First-principles data

the aqueous conversion of [Ru(S2O3)(H2O)5]⁺ (octahedral, doublet, ligand bound by 1 S) to [Ru(S2O3)(H2O)4]⁺ (octahedral, doublet, ligand bound by 1 S and 1 sulfuryl O) (balanced by liquid water; ligand, in any protonation state: thiosulfate) was studied in PBE0-D3(BJ)/SMD//B3LYP-D4 with no outer waters (remark: not checked against measurements), where its ΔG⦵ at 25 °C equals 10.2 kJ/mol.
Within ωB97M-V/SMD//B3LYP-D4 with no outer waters, the aqueous conversion of [MoO2(C9H6NO)(OH)(H2O)] (distorted octahedral, singlet, ligand bound by 1 phenolic O and 1 ring N) to [MoO2(C9H6NO)(OH)] (trigonal bipyramidal, singlet, ligand bound by 1 phenolic O and 1 ring N) (balanced by liquid water; ligand, in any protonation state: 8-hydroxyquinolinate) (remark: not checked against measurements) is found to have a ΔG⦵ at 25 °C of 0.9 kJ/mol.
the aqueous conversion of [YCl2(OH)(H2O)4] (pentagonal bipyramidal, singlet) to [YCl2(OH)(H2O)5] (dodecahedral, singlet) (H₂O(l) used to balance the equation) was studied in r²SCAN-D4/SMD//B3LYP-D4 with no outer waters (remark: not checked against measurements), where its ΔG⦵ at 25 °C equals 2.4 kJ/mol.
Within ωB97M-V/SMD//B3LYP-D4 with 12 explicit outer waters and a learned potential's vibrations, the aqueous conversion of [Sn(H2O)6]⁴⁺ (octahedral, singlet) to [Sn(H2O)7]⁴⁺ (capped octahedral, singlet) (H₂O(l) used to balance the equation) (remark: not checked against measurements; unsure by about 10 kJ/mol) is found to have a ΔG⦵ at 25 °C of 28.0 kJ/mol.